First-principles data

| formula | system | functional | result |
|---|---|---|---|
| third saddle point along the reaction path for Ge–O bond rupture by NH3 in water-solvated Ge(OH)3-OGe(OH)3 (cluster model for GeO2) | 3 further explicit waters, etchant at 1 mol/L, associative path; at this point: 2 H transfers | B3LYP-D4/C-PCM | d(Ge–O) for the bond to the leaving group 2.027 Å; absolute value of the imaginary frequency 443 cm⁻¹ |
| fourth transition state in the aqueous cleavage of the Ge-O bond of GeF3-OSiH3 (a cluster model of SiGe's oxide) by H2O2 (keeping its O-O bond) | 3 further explicit waters, etchant at 1 mol/L, associative path; at this point: Ge-O breaks | B3LYP-D4/C-PCM | d(Ge–O) for the bond to the leaving group 3.346 Å; absolute value of the imaginary frequency 42 cm⁻¹ |
| gaseous Ge(O)H | name: hydridooxogermanium | ωB97X-D3(BJ) | d(Ge–O) 1.647 Å; d(Ge–H) 1.591 Å; ∠H–Ge–O 114 ° |
| the third intermediate in the aqueous cleavage of the Ge-O bond of GeCl3-OGeH3 (a cluster model of GeO2) by water | 3 further explicit waters, in pure water, associative path; at this point: adduct | B3LYP-D4/C-PCM | d(Ge–O) for the bond to the leaving group 1.961 Å |
| the third transition state in the aqueous cleavage of the Ge-O bond of Ge(OH)3-OGeH3 (a cluster model of GeO2) by F⁻ | 3 further explicit waters, etchant at 1 mol/L, associative path; at this point: Ge-O breaks | B3LYP-D4/C-PCM | d(Ge–O) for the bond to the leaving group 2.589 Å; absolute value of the imaginary frequency 38 cm⁻¹ |
| second transition state in the aqueous cleavage of the Ge-O bond of GeCl(OH)2-OGeH3 (a cluster model of GeO2) by H2O2 (keeping its O-O bond) | 3 further explicit waters, etchant at 1 mol/L, associative path; at this point: H transfer | B3LYP-D4/C-PCM | d(Ge–O) for the bond to the leaving group 1.910 Å; absolute value of the imaginary frequency 477 cm⁻¹ |
| the second transition state in the aqueous cleavage of the Ge-O bond of Ge(OH)2F-OSiH3 (a cluster model of SiGe's oxide) by H2O2 (keeping its O-O bond) | 3 further explicit waters, etchant at 1 mol/L, associative path; at this point: H transfer | B3LYP-D4/C-PCM | d(Ge–O) for the bond to the leaving group 1.928 Å; absolute value of the imaginary frequency 452 cm⁻¹ |
| third transition state in the aqueous cleavage of the Ge-O bond of Ge(OH)3-OSiH3 (a cluster model of SiGe's oxide) by acetic acid | 3 further explicit waters, etchant at 1 mol/L, associative path; at this point: Ge-O breaks | B3LYP-D4/C-PCM | d(Ge–O) for the bond to the leaving group 2.872 Å; absolute value of the imaginary frequency 49 cm⁻¹ |
| the second transition state in the aqueous cleavage of the Ge-O bond of Ge(OGeH3)(OH)2-OGeH3 (a cluster model of GeO2) by H2O2 (keeping its O-O bond) | 3 further explicit waters, etchant at 1 mol/L, associative path; at this point: Ge-O breaks | B3LYP-D4/C-PCM | d(Ge–O) for the bond to the leaving group 2.515 Å; absolute value of the imaginary frequency 56 cm⁻¹ |
| third transition state in the aqueous cleavage of the Ge-O bond of Ge(OH)2F-OSiH3 (a cluster model of SiGe's oxide) by F⁻ | 3 further explicit waters, etchant at 1 mol/L, associative path; at this point: 2 H transfers | B3LYP-D4/C-PCM | d(Ge–O) for the bond to the leaving group 1.992 Å; absolute value of the imaginary frequency 599 cm⁻¹ |
| third transition state in the aqueous cleavage of the Ge-O bond of Ge(OGeH3)(OH)2-OGeH3 (a cluster model of GeO2) by water | 3 further explicit waters, in pure water, associative path; at this point: H transfer | B3LYP-D4/C-PCM | d(Ge–O) for the bond to the leaving group 1.864 Å; absolute value of the imaginary frequency 589 cm⁻¹ |
| the first transition state in the aqueous cleavage of the Ge-O bond of Ge(OH)3-OGe(OH)3 (a cluster model of GeO2) by H3PO4 | 3 further explicit waters, etchant at 1 mol/L, associative path; at this point: Ge-O forms | B3LYP-D4/C-PCM | d(Ge–O) for the bond to the leaving group 1.774 Å; absolute value of the imaginary frequency 85 cm⁻¹; incipient Ge–O bond length 2.399 Å; angle between the forming bond and the leaving-group bond 85 ° |
| the second transition state in the aqueous cleavage of the Ge-O bond of Ge(OH)3-OGe(OH)3 (a cluster model of GeO2) by water (helped by NH3) | 3 further explicit waters, etchant at 1 mol/L, associative path; at this point: Ge-O breaks | B3LYP-D4/C-PCM | d(Ge–O) for the bond to the leaving group 2.524 Å; absolute value of the imaginary frequency 84 cm⁻¹ |
| second intermediate in the aqueous cleavage of the Ge-O bond of Ge(OH)2F-OSiH3 (a cluster model of SiGe's oxide) by water | 3 further explicit waters, in pure water, associative path; at this point: adduct | B3LYP-D4/C-PCM | d(Ge–O) for the bond to the leaving group 1.884 Å |
| the third transition state in the aqueous cleavage of the Ge-O bond of GeCl2(OH)-OGeH3 (a cluster model of GeO2) by OH⁻ | 3 further explicit waters, etchant at 1 mol/L, associative path; at this point: 3 H transfers | B3LYP-D4/C-PCM | d(Ge–O) for the bond to the leaving group 1.861 Å; absolute value of the imaginary frequency 682 cm⁻¹ |
| intermediate in the aqueous cleavage of the Ge-O bond of Ge(OH)3-OSi(OH)3 (a cluster model of SiGe's oxide) by OH⁻ | 3 further explicit waters, etchant at 1 mol/L, associative path; at this point: adduct | B3LYP-D4/C-PCM | d(Ge–O) for the bond to the leaving group 1.905 Å |